Simulation summary

| crystal | system | theory | remark | EA [eV] |
|---|---|---|---|---|
| germanium selenide (GeSe) | freestanding sheet, at the lattice parameters of SnSe | rSCAN | - | 3.81 |
| scandium(III) telluride (Sc2Te3) | freestanding sheet, uniaxial strain of -1% parallel to the shortest primitive vector | HSE | - | 4.45 |
| HfS8Sn3 | freestanding sheet, in-plane strain: +1%, biaxial | GGA-PBE | - | 5.95 |
| GST124 (GeSb2Te4) | freestanding sheet | HSE06@PBE | doubtful | 4.53 |
| Pb2SSe | freestanding sheet | GGA-PBE | doubtful | 3.15 |
| S6SnTiZr | freestanding sheet | PW91 | - | 5.99 |
| bismuth selenide (Bi2Se3) | freestanding sheet | HSE06@PBE | - | 4.96 |
| PtS2Se2Sn | freestanding sheet, in-plane strain: +4.5%, biaxial | GGA-PBE | - | 4.76 |